compound	case	method	remark	result
an O vacancy holding one H in amorphous In-Zn oxide (In:Zn = 2:1)	mean over sites	DD-PBE0	a learned potential made the glass; not checked against measurements; in r2SCAN it would probably ionise first at some sites	Ea,min of the single hop from H on metal to hydroxyl, q = +1 1.21 eV; lowest single-jump barrier, M–H → M′–H, charge +1 1.23 eV
the gas-phase dissociative ionization e⁻ + BMe(OH)2 → BMe(OH) + OH⁺ + 2 e⁻	-	B2GP-PLYP-D3(BJ)//ωB97X-D3(BJ)	not checked against measurements	thermochemical threshold at 0 K 19.18 eV
TiN(001)/a-ZrO₂/TiN(001) stack with 5.2 extra O atoms per nm²	O atom (bonded to 1 Ti at 1.77 Å and 1 Zr at 2.01 Å with an angle of 137°; 2.0 Å into the amorphous ZrO2 from the electrode's outer plane) in a stack	LAK ΔSCF on r²SCAN geometries	atoms' shifts narrowly missed their lab check; one small model of the interface; the shift's zero is unsure by a few tenths of an eV	O 1s CLS vs. mean BE in a-ZrO₂ at 3–5.5 Å from the metal -0.25 eV
α-germanium	v_{Ge}, at the measured lattice, charge -3, spin 1/2, about C1 symmetry, nucleus: Ge with 3 Ge at 2.49 to 2.53 Å, with the most spin	DD-PBE0 on HSE06 geometries	probably depends on the cell's size; sensitive to the k-mesh; the isotropic part lacks core polarization	⁷³Ge Fermi contact hyperfine interaction -142 MHz; ⁷³Ge anisotropic hf coupling A_aniso (A∥ = A_iso + 2A_aniso) -5.66 MHz